crystal; space group; method; volume [Å³ per atom]
Ca2AlVO5; #46; r2SCAN; 11.9
Cu2NiO3; #59; r2SCAN; 9.8